Compound & Symmetry & Method & Resistivity ρ at 300 K [μΩ-cm] \\
\hline
Y2GaSi2 & Immm, orthorhombic & r²SCAN & 27 \\